- ZrWN₂ (P4/mmm): DFT-r2SCAN (remark: doubtful: it includes the strain energy of another functional's geometry) ΔH_f -0.9 eV/atom
- Cd₅HgS₃Te₃ (P3m1): DFT-r2SCAN ΔH_f -0.5 eV/atom
- Mg₃HgTe₄ (R3m): r2SCAN+rVV10 (remark: doubtful: it includes the strain energy of another functional's geometry) ΔH_f -0.8 eV/atom
- NbPtSe₂Te₂ (P2/m): optB88-vdW ΔH_f -0.4 eV/atom
- InAlO₃ (R3c): PW91 (remark: doubtful: it includes the strain energy of another functional's geometry) ΔH_f -2.3 eV/atom
- LaLuAl₂O₆ (I-42m): DFT-PBEsol ΔH_f -3.4 eV/atom
- LiZn₂O₃ (C2/c): DFT-PBEsol ΔH_f -1.4 eV/atom
- ZnHfP2 (R3m): PET-MAD-S 1.6 (machine-learned potential) ΔH_f -0.5 eV/atom
- RuNiPtAl2 (I4mm): MACE-MPA-0 (machine-learned potential) ΔH_f -0.4 eV/atom
- TiSiAs₂O (Cm): DFT-r2SCAN (remark: doubtful: it includes the strain energy of another functional's geometry) ΔH_f -1.0 eV/atom
- SrCaSn2O6 (P4/mmm): LAK (remark: doubtful: it includes the strain energy of another functional's geometry) ΔH_f -2.5 eV/atom
- WMoC₂ (R-3m): DFT-PBEsol ΔH_f 0.1 eV/atom